ωB97M-V/SMD//B3LYP-D4 with no outer waters gives [GeCl3(OH)2]⁻ in aqueous solution (trigonal bipyramidal, singlet) a Ge–Cl Wiberg bond index (min) of 0.51, a highest Wiberg bond index (WBI) between Ge and Cl of 0.78 and a Wiberg bond index (WBI) between Ge and the hydroxo ligand of 0.74.